Simulation summary

With the mean of r2SCAN and BEEF-vdW, we obtain for O adsorbed on monolayer Pt on Cu/Pd(111) under +0.8% strain an O adsorption energy at 1/4 ML coverage of -0.95 eV, a differential O adsorption energy from 1/4 to 1/2 ML of -0.29 eV and a ΔE_swap of the top two layers with O adsorbed of -0.16 eV per atom.
With r2SCAN (VASP, four layers), we obtain for oxygen adsorbed on Pd(111) strained by +4% an O adsorption energy at 1/4 ML coverage of -1.73 eV and a perpendicular stretch frequency ν⊥ of O adatoms at 1/4 ML of 415 cm⁻¹.